DFT results

crystal	space group	functional	remark	energy of mixing from Ni2AuIn and Ag2AuIn in the Fm-3m structure [meV/atom]
Ag5 Au4 In4 Ni3	P-43m, #215	PBEsol	doubtful: the cell and its end members may not have kept one structure	48.77